[binary-encounter-Bethe (BEB) theory on G0W0 levels//ωB97X-D3(BJ)] gaseous ZrCp2Me, name: bis(cyclopentadienyl)(methyl)zirconium (remark: not checked against measurements): total ionization cross section at an incident electron energy of 50 eV = 32.7 Å², total ionization cross section at an incident electron energy of 70 eV = 33.9 Å², total ionization cross section at an incident electron energy of 100 eV = 32.5 Å², total ionization cross section at an incident electron energy of 200 eV = 25.2 Å², total ionization cross section at an incident electron energy of 500 eV = 14.6 Å², total ionization cross section at an incident electron energy of 1000 eV = 8.79 Å²
[binary-encounter-Bethe (BEB) theory on Hartree-Fock orbitals with an ωB97M-V threshold] gaseous Cr(CO)4(PMe3), name: tetracarbonyl(trimethylphosphine)chromium (remark: not checked against measurements; its ionization threshold is unsure): total ionization cross section at an incident electron energy of 50 eV = 22.8 Å², total ionization cross section at an incident electron energy of 70 eV = 25.1 Å², total ionization cross section at an incident electron energy of 100 eV = 25.4 Å², total ionization cross section at an incident electron energy of 200 eV = 21.3 Å², total ionization cross section at an incident electron energy of 500 eV = 13.1 Å², total ionization cross section at an incident electron energy of 1000 eV = 8.08 Å²
[binary-encounter-Bethe (BEB) theory on G0W0 levels//ωB97X-D3(BJ)] gaseous Al(NMe3), name: (trimethylamine)aluminium (remark: not checked against measurements): total ionization cross section at an incident electron energy of 50 eV = 16.5 Å², total ionization cross section at an incident electron energy of 70 eV = 16.4 Å², total ionization cross section at an incident electron energy of 100 eV = 15.3 Å², total ionization cross section at an incident electron energy of 200 eV = 11.5 Å², total ionization cross section at an incident electron energy of 500 eV = 6.52 Å², total ionization cross section at an incident electron energy of 1000 eV = 3.90 Å²
[binary-encounter-Bethe (BEB) theory on G0W0 levels//ωB97X-D3(BJ)] gaseous AlMe(iBu), name: isobutyl(methyl)aluminium (remark: not checked against measurements): total ionization cross section at an incident electron energy of 50 eV = 18.6 Å², total ionization cross section at an incident electron energy of 70 eV = 19.2 Å², total ionization cross section at an incident electron energy of 100 eV = 18.2 Å², total ionization cross section at an incident electron energy of 200 eV = 13.9 Å², total ionization cross section at an incident electron energy of 500 eV = 7.93 Å², total ionization cross section at an incident electron energy of 1000 eV = 4.75 Å²
[binary-encounter-Bethe (BEB) theory on G0W0 levels//ωB97X-D3(BJ)] gaseous GeMe2I, name: iododimethylgermanium (remark: not checked against measurements): total ionization cross section at an incident electron energy of 50 eV = 16.0 Å², total ionization cross section at an incident electron energy of 70 eV = 16.0 Å², total ionization cross section at an incident electron energy of 100 eV = 14.8 Å², total ionization cross section at an incident electron energy of 200 eV = 11.0 Å², total ionization cross section at an incident electron energy of 500 eV = 6.09 Å², total ionization cross section at an incident electron energy of 1000 eV = 3.61 Å²
[binary-encounter-Bethe (BEB) theory on Hartree-Fock orbitals with an ωB97M-V threshold] gaseous Zr(SiMe3)(OMe)3, name: trimethoxo(trimethylsilyl)zirconium (remark: not checked against measurements): total ionization cross section at an incident electron energy of 50 eV = 27.6 Å², total ionization cross section at an incident electron energy of 70 eV = 29.4 Å², total ionization cross section at an incident electron energy of 100 eV = 28.8 Å², total ionization cross section at an incident electron energy of 200 eV = 23.1 Å², total ionization cross section at an incident electron energy of 500 eV = 13.6 Å², total ionization cross section at an incident electron energy of 1000 eV = 8.30 Å²
[binary-encounter-Bethe (BEB) theory on G0W0 levels//ωB97X-D3(BJ)] gaseous TiF3(NH3), name: amminetrifluorotitanium (remark: not checked against measurements): total ionization cross section at an incident electron energy of 50 eV = 8.56 Å², total ionization cross section at an incident electron energy of 70 eV = 9.83 Å², total ionization cross section at an incident electron energy of 100 eV = 10.3 Å², total ionization cross section at an incident electron energy of 200 eV = 9.22 Å², total ionization cross section at an incident electron energy of 500 eV = 5.97 Å², total ionization cross section at an incident electron energy of 1000 eV = 3.77 Å²
[binary-encounter-Bethe (BEB) theory on G0W0 levels//ωB97X-D3(BJ)] gaseous NbMe3, name: trimethylniobium (remark: not checked against measurements): total ionization cross section at an incident electron energy of 50 eV = 16.5 Å², total ionization cross section at an incident electron energy of 70 eV = 17.0 Å², total ionization cross section at an incident electron energy of 100 eV = 16.1 Å², total ionization cross section at an incident electron energy of 200 eV = 12.4 Å², total ionization cross section at an incident electron energy of 500 eV = 7.13 Å², total ionization cross section at an incident electron energy of 1000 eV = 4.28 Å²
[binary-encounter-Bethe (BEB) theory on G0W0 levels//ωB97X-D3(BJ)] gaseous Mo(EtCp)(CO)2, name: dicarbonyl(ethylcyclopentadienyl)molybdenum (remark: not checked against measurements): total ionization cross section at an incident electron energy of 50 eV = 29.0 Å², total ionization cross section at an incident electron energy of 70 eV = 30.6 Å², total ionization cross section at an incident electron energy of 100 eV = 29.9 Å², total ionization cross section at an incident electron energy of 200 eV = 23.9 Å², total ionization cross section at an incident electron energy of 500 eV = 14.1 Å², total ionization cross section at an incident electron energy of 1000 eV = 8.58 Å²
[binary-encounter-Bethe (BEB) theory on G0W0 levels//ωB97X-D3(BJ)] gaseous SiH2(py), name: dihydrido(pyridine)silicon (remark: not checked against measurements): total ionization cross section at an incident electron energy of 50 eV = 17.8 Å², total ionization cross section at an incident electron energy of 70 eV = 18.3 Å², total ionization cross section at an incident electron energy of 100 eV = 17.3 Å², total ionization cross section at an incident electron energy of 200 eV = 13.3 Å², total ionization cross section at an incident electron energy of 500 eV = 7.66 Å², total ionization cross section at an incident electron energy of 1000 eV = 4.60 Å²
[binary-encounter-Bethe (BEB) theory on G0W0 levels//ωB97X-D3(BJ)] gaseous HfMe3, name: trimethylhafnium (remark: not checked against measurements): total ionization cross section at an incident electron energy of 50 eV = 15.8 Å², total ionization cross section at an incident electron energy of 70 eV = 16.1 Å², total ionization cross section at an incident electron energy of 100 eV = 15.3 Å², total ionization cross section at an incident electron energy of 200 eV = 11.7 Å², total ionization cross section at an incident electron energy of 500 eV = 6.70 Å², total ionization cross section at an incident electron energy of 1000 eV = 4.02 Å²
[binary-encounter-Bethe (BEB) theory on G0W0 levels//ωB97X-D3(BJ)] gaseous LaBr2, name: lanthanum dibromide (remark: not checked against measurements): total ionization cross section at an incident electron energy of 50 eV = 15.9 Å², total ionization cross section at an incident electron energy of 70 eV = 15.7 Å², total ionization cross section at an incident electron energy of 100 eV = 14.4 Å², total ionization cross section at an incident electron energy of 200 eV = 10.5 Å², total ionization cross section at an incident electron energy of 500 eV = 5.79 Å², total ionization cross section at an incident electron energy of 1000 eV = 3.42 Å²
[binary-encounter-Bethe (BEB) theory on G0W0 levels//ωB97X-D3(BJ)] gaseous Ni(CO)2(NH3), name: amminedicarbonylnickel (remark: not checked against measurements): total ionization cross section at an incident electron energy of 50 eV = 12.8 Å², total ionization cross section at an incident electron energy of 70 eV = 14.2 Å², total ionization cross section at an incident electron energy of 100 eV = 14.6 Å², total ionization cross section at an incident electron energy of 200 eV = 13.0 Å², total ionization cross section at an incident electron energy of 500 eV = 8.57 Å², total ionization cross section at an incident electron energy of 1000 eV = 5.48 Å²
[binary-encounter-Bethe (BEB) theory on G0W0 levels//ωB97X-D3(BJ)] gaseous VH, name: vanadium monohydride (remark: not checked against measurements): total ionization cross section at an incident electron energy of 50 eV = 5.73 Å², total ionization cross section at an incident electron energy of 70 eV = 5.79 Å², total ionization cross section at an incident electron energy of 100 eV = 5.54 Å², total ionization cross section at an incident electron energy of 200 eV = 4.44 Å², total ionization cross section at an incident electron energy of 500 eV = 2.68 Å², total ionization cross section at an incident electron energy of 1000 eV = 1.65 Å²
[binary-encounter-Bethe (BEB) theory on G0W0 levels//ωB97X-D3(BJ)] gaseous AlEt2, name: diethylaluminium (remark: not checked against measurements): total ionization cross section at an incident electron energy of 50 eV = 16.0 Å², total ionization cross section at an incident electron energy of 70 eV = 16.4 Å², total ionization cross section at an incident electron energy of 100 eV = 15.5 Å², total ionization cross section at an incident electron energy of 200 eV = 11.8 Å², total ionization cross section at an incident electron energy of 500 eV = 6.68 Å², total ionization cross section at an incident electron energy of 1000 eV = 4.00 Å²
[binary-encounter-Bethe (BEB) theory on G0W0 levels//ωB97X-D3(BJ)] gaseous GaMe(OH), name: hydroxo(methyl)gallium (remark: not checked against measurements): total ionization cross section at an incident electron energy of 50 eV = 8.09 Å², total ionization cross section at an incident electron energy of 70 eV = 8.64 Å², total ionization cross section at an incident electron energy of 100 eV = 8.54 Å², total ionization cross section at an incident electron energy of 200 eV = 7.09 Å², total ionization cross section at an incident electron energy of 500 eV = 4.46 Å², total ionization cross section at an incident electron energy of 1000 eV = 2.82 Å²
[binary-encounter-Bethe (BEB) theory on G0W0 levels//ωB97X-D3(BJ)] gaseous CdMe, name: methylcadmium (remark: not checked against measurements): total ionization cross section at an incident electron energy of 50 eV = 8.28 Å², total ionization cross section at an incident electron energy of 70 eV = 8.60 Å², total ionization cross section at an incident electron energy of 100 eV = 8.34 Å², total ionization cross section at an incident electron energy of 200 eV = 6.75 Å², total ionization cross section at an incident electron energy of 500 eV = 4.10 Å², total ionization cross section at an incident electron energy of 1000 eV = 2.53 Å²
[binary-encounter-Bethe (BEB) theory on G0W0 levels//ωB97X-D3(BJ)] gaseous InMeI, name: iodo(methyl)indium (remark: not checked against measurements): total ionization cross section at an incident electron energy of 50 eV = 13.6 Å², total ionization cross section at an incident electron energy of 70 eV = 13.7 Å², total ionization cross section at an incident electron energy of 100 eV = 12.8 Å², total ionization cross section at an incident electron energy of 200 eV = 9.79 Å², total ionization cross section at an incident electron energy of 500 eV = 5.69 Å², total ionization cross section at an incident electron energy of 1000 eV = 3.45 Å²
[binary-encounter-Bethe (BEB) theory on G0W0 levels//ωB97X-D3(BJ)] gaseous aniline (remark: not checked against measurements): total ionization cross section at an incident electron energy of 50 eV = 16.2 Å², total ionization cross section at an incident electron energy of 70 eV = 17.0 Å², total ionization cross section at an incident electron energy of 100 eV = 16.5 Å², total ionization cross section at an incident electron energy of 200 eV = 13.0 Å², total ionization cross section at an incident electron energy of 500 eV = 7.59 Å², total ionization cross section at an incident electron energy of 1000 eV = 4.60 Å²
[binary-encounter-Bethe (BEB) theory on G0W0 levels//ωB97X-D3(BJ)] gaseous Te(tBu)2, name: bis(tert-butyl)tellurium (remark: not checked against measurements): total ionization cross section at an incident electron energy of 50 eV = 29.1 Å², total ionization cross section at an incident electron energy of 70 eV = 29.9 Å², total ionization cross section at an incident electron energy of 100 eV = 28.5 Å², total ionization cross section at an incident electron energy of 200 eV = 21.8 Å², total ionization cross section at an incident electron energy of 500 eV = 12.5 Å², total ionization cross section at an incident electron energy of 1000 eV = 7.46 Å²
[binary-encounter-Bethe (BEB) theory on G0W0 levels//ωB97X-D3(BJ)] gaseous HfCpMe2, name: (cyclopentadienyl)dimethylhafnium (remark: not checked against measurements): total ionization cross section at an incident electron energy of 50 eV = 23.9 Å², total ionization cross section at an incident electron energy of 70 eV = 24.7 Å², total ionization cross section at an incident electron energy of 100 eV = 23.5 Å², total ionization cross section at an incident electron energy of 200 eV = 18.2 Å², total ionization cross section at an incident electron energy of 500 eV = 10.5 Å², total ionization cross section at an incident electron energy of 1000 eV = 6.32 Å²
[binary-encounter-Bethe (BEB) theory on Hartree-Fock orbitals with an ωB97M-V threshold] gaseous Te(NEtMe)2, name: bis(ethylmethylamido)tellurium (remark: not checked against measurements): total ionization cross section at an incident electron energy of 50 eV = 24.1 Å², total ionization cross section at an incident electron energy of 70 eV = 25.3 Å², total ionization cross section at an incident electron energy of 100 eV = 24.5 Å², total ionization cross section at an incident electron energy of 200 eV = 19.2 Å², total ionization cross section at an incident electron energy of 500 eV = 11.1 Å², total ionization cross section at an incident electron energy of 1000 eV = 6.72 Å²
[binary-encounter-Bethe (BEB) theory on G0W0 levels//ωB97X-D3(BJ)] gaseous Ga(NH3), name: amminegallium (remark: not checked against measurements): total ionization cross section at an incident electron energy of 50 eV = 8.30 Å², total ionization cross section at an incident electron energy of 70 eV = 8.22 Å², total ionization cross section at an incident electron energy of 100 eV = 7.67 Å², total ionization cross section at an incident electron energy of 200 eV = 5.97 Å², total ionization cross section at an incident electron energy of 500 eV = 3.64 Å², total ionization cross section at an incident electron energy of 1000 eV = 2.29 Å²
[binary-encounter-Bethe (BEB) theory on Hartree-Fock orbitals with an ωB97M-V threshold] gaseous MgCp(tBu), name: (tert-butyl)(cyclopentadienyl)magnesium (remark: not checked against measurements): total ionization cross section at an incident electron energy of 50 eV = 23.6 Å², total ionization cross section at an incident electron energy of 70 eV = 24.7 Å², total ionization cross section at an incident electron energy of 100 eV = 23.7 Å², total ionization cross section at an incident electron energy of 200 eV = 18.5 Å², total ionization cross section at an incident electron energy of 500 eV = 10.7 Å², total ionization cross section at an incident electron energy of 1000 eV = 6.44 Å²